Calculated properties

With r²SCAN+rVV10, we obtain for a polar Pca2_1 Hf0.5Zr0.5O2(001) slab between the (110) faces of two tungsten electrodes shorted together (8 cation planes thick, ordered alloy, bcc W strained to fit the film, abrupt single-domain model, polarization counted from cubic fluorite, with Nb in place of all the outermost cations and 1/2 O added for each outermost cation at its top interface, polarized toward the top interface) (remark: not checked against measurements) a ΔΦ_Bn (top interface, vs. stoichiometric interface) of -0.39 eV.